| Crystal | Space group | Case | Functional | (2+/0) thermodynamic transition level above the valence band edge [eV] | (2+/0) thermodynamic transition level below the conduction band edge [eV] | (0/2−) thermodynamic transition level above the valence band edge [eV] | (0/2−) thermodynamic transition level below the conduction band edge [eV] |
|---|---|---|---|---|---|---|---|
| Mg2HgSe3 | Cc | Se vacancy, site 4a at 0.37 0.09 0.12 | DFT-HSE06 | 1.29 | 0.91 | 2.16 | 0.04 |